At the HSE06 level, Fr2TlScCl6 (Fm-3m) shows a theoretical band-gap energy of 4.56 eV.

According to GW (G0W0 from r²SCAN), calcium-ferrite-type Ga2CaO4 has a theoretical band-gap energy of 5.70 eV.

According to r2SCAN, Zn6CuRhSr2 (Fm-3m, cubic) has a theoretical band-gap energy of 0.00 eV.

According to HSE06, Ba2ScGaTe5 (Cmc21) has a theoretical band-gap energy of 1.19 eV.